Computed values

r2SCAN gives AgZn4Al2 (R-3m, rhombohedral) an E_f of 0.1 eV/atom.